Computed values

IrCaO₄ (P2₁/c, no. 14), Ru_Ir center, 1 in 4 by DFT (PBEsol) (remark: doubtful: two programs disagree under PBEsol) -> substitutional energy -0.69 eV
kesterite-type CZGS, Si_Zn center, 1 in 5 by hybrid DFT (HSE06) -> substitutional energy 3.65 eV
B2 PdCu (Pm-3m), Ir substituting for Pd, 1 in 16 by DFT (PBEsol) -> substitutional energy 1.14 eV
SrCa2Zn2 (C2/m), Ba substituting for Sr, 1 in 5 by SOGGA (remark: doubtful: it includes the strain energy of another functional's geometry) -> substitutional energy 0.07 eV
Mg3Y3PdGa2 (P31m), Ca substituting for Y, 1 in 9 by OFR2 (remark: doubtful: it includes the strain energy of another functional's geometry) -> substitutional energy 0.72 eV
ordered In₀.₂Ga₀.₈P₀.₆As₀.₄ (I-4m2, no. 119), Se_As center, 1 in 6 by DFT (PBEsol) -> substitutional energy 0.34 eV
MoPt2-type Pt₂W, In_W center, 1 in 9 by DFT (LDA) (remark: doubtful: it includes the strain energy of another functional's geometry) -> substitutional energy 0.70 eV
SiO₂ (silicon dioxide) (C2/m, no. 12), Al_Si center (site 2 of 3), 1 in 12 by hybrid DFT (HSE06) (remark: doubtful: it includes the strain energy of another functional's geometry) -> substitutional energy 3.40 eV
SnCu₂MgTe₄ (I-42m, no. 121), Nb_Sn center, 1 in 4 by r2SCAN+rVV10 -> substitutional energy 0.68 eV
β-Y2Si2O7 (C2/m), Ba substituting for Y, 1 in 6 by DFT (r2SCAN) -> substitutional energy 4.93 eV
Cu2Sb-type MnAlGe (P4/nmm), As substituting for Al, 1 in 8 by MACE-MPA-0 (machine-learned potential) -> substitutional energy 0.66 eV
tetradymite-type Bi₂Te₂Se, I_Se center, 1 in 7 by rVV10 (remark: doubtful) -> substitutional energy 0.03 eV